Computed values

Compound  Case  Method  Remark  Result
α-cristobalite SiO2(101) with 4.9 single silanols per nm²  band of the O-H stretch of weakly hydrogen-bonded OH bonded to Si (one mode per cell) at the reacting site before the step O-SiMe3* + SiH(NMe2)3 → O-SiH(NMe2)2* + SiMe3(NMe2) (earlier: SiMe3(NMe2) binds at O-H and loses NMe2 as HNMe2), 1.6 nm² cell  r2SCAN+rVV10  not checked against measurements  IR intensity per cell with the field normal to the surface 17 km/mol
GaN(10$\bar{1}$0), clean surface  band of the Si-N stretch of N bonded to three Ga and Si (mixed with the symmetric Ga-N stretch of N bonded to three Ga and Si; one mode per cell) at the reacting site after the step SiMe3(NMe2) → SiMe3* + NMe2*, cell area 1.0 nm²  rev-vdW-DF2  not checked against measurements; the product may have lower forms  IR intensity per cell with the field normal to the surface 51 km/mol
Ru(0001) with hcp-site O at one-quarter-monolayer coverage in a (2×2) arrangement  band of the bend of CH bonded to two C and Pt (mixed with the C-C stretch of CH bonded to two C and Pt; the 5th highest in wavenumber of 7 such; one mode per cell) at the reacting site after the step Pt(MeCp)Me3 → Pt(MeCp)Me2* + Me*, cell area 1.0 nm²  r2SCAN+rVV10  not checked against measurements; the product may have lower forms  IR intensity per cell with the field normal to the surface 0.0 km/mol
a-InGaZnO$_4$ (6.9 OH/nm²)  band of the skeletal bend at SiH2 bonded to N and O (mixed with the skeletal bend at C bonded to three C and N; rock of CH3 bonded to C; one mode per cell) at the reacting site before the step O-H* + O-SiH2(NHtBu)* → (O)2SiH2* + tBuNH2 (earlier: SiH2(NHtBu)2 binds at O-H and loses NHtBu as tBuNH2), cell area 1.2 nm²  GGA-PBEsol  not checked against measurements; one small patch, and a learned potential made the glass; rough, from few k-points  in-plane IR intensity per cell (x + y) 20 km/mol
fully passivated Ge(100)-2×1 with one SH on each dimer atom along one side of the row and one H on each along the other  band of the skeletal bend at Mo bonded to Cl, two O and S (one mode per cell) at the reacting site after the step S-H* + MoO2Cl2 → S-MoO2Cl* + HCl, cell area 1.3 nm²  GGA-PBEsol  not checked against measurements; the product may have lower forms; rough, from few k-points  in-plane IR intensity per cell (x + y) 1.2 km/mol
β-Si$_3$N$_4$(0001) surface terminated with 6.0 NH$_2$ and 6.0 NH per nm²  band of the symmetric Si-N stretch of N bonded to Hf and two Si (one mode per cell) at the reacting site after the step N-HfCl(NH2)2* + NH3 → N-Hf(NH2)3* + HCl (earlier: HfCl4 binds at N-H and loses Cl as HCl, then NH3 replaces the grafted group's Cl with NH2, releasing HCl (twice)), cell area 1.5 nm²  GGA-PBEsol  not checked against measurements; the product may have lower forms; less sure, as it couples to atoms that were held  IR intensity per cell with the field normal to the surface 61 km/mol
hydroxylated monoclinic HfO$_2$($\bar{1}$11) with terminal and bridging OH densities of 2.3 and 2.3 nm⁻² respectively  band of the skeletal bend at CH bonded to two C and Ru (mixed with the antisymmetric Ru-C stretch of CH bonded to two C and Ru; one mode per cell) at the reacting site after the step O-H* + Ru(EtCp)(dmpd) → O-Ru(EtCp)* + Hdmpd (dmpd = 2,4-dimethylpentadienyl), cell area 1.3 nm²  r2SCAN+rVV10  not checked against measurements; the product may have lower forms  IR intensity per cell with the field normal to the surface 7.5 km/mol
clean (111) surface of aluminum  band of the antisymmetric C-H stretch of CH3 bonded to Al (2 modes per cell) at the reacting site after the step SiMe3* → SiMe2* + Me* (earlier: SiMe3(NMe2) dissociates at its bond to NMe2), cell area 1.1 nm²  GGA-PBEsol  not checked against measurements; the product may have lower forms  IR intensity per cell with the field normal to the surface 1.4 km/mol
clean (110) surface of molybdenum  band of the antisymmetric stretch of H bonded to Mo and Si (mixed with the symmetric stretch of H bonded to Mo and Si; 2 modes per cell) at the reacting site after the step SiH2Cl2 → SiH2Cl* + Cl*, cell area 1.1 nm²  GGA-PBEsol  not checked against measurements; the product may have lower forms  IR intensity per cell with the field normal to the surface 5.7 km/mol
H-terminated Si(100)-(2×1) (one H per dimer atom)  band of the bend of CH bonded to two C (mixed with the C-C stretch of CH bonded to two C; the 2nd highest in wavenumber of 7 such; one mode per cell) at the reacting site after the step Si-H* + CoCp2 → Si-C5H5* + CoH(C5H5), cell area 1.2 nm²  r2SCAN+rVV10  not checked against measurements; the product may have lower forms  IR intensity per cell with the field normal to the surface 0.0 km/mol
InAs(110), clean surface  band of the As-Si stretch of Si bonded to As and three C (one mode per cell) at the reacting site after the step SiMe3(NMe2) → SiMe3* + NMe2*, cell area 1.6 nm²  r2SCAN+rVV10  not checked against measurements; the product may have lower forms  IR intensity per cell with the field normal to the surface 6.9 km/mol
hydroxylated α-Al2O3(0001), with 15.3 bridging OH per nm²  band of the bend of CH bonded to two C and Ru (the 4th highest in wavenumber of 5 such; 2 modes per cell) at the reacting site after the step O-H* + RuCp2 → O-Ru(C5H5)* + CpH, 1.4 nm² cell  GGA-PBEsol  not checked against measurements; the product may have lower forms; rough, from few k-points  in-plane IR intensity per cell (x + y) 100 km/mol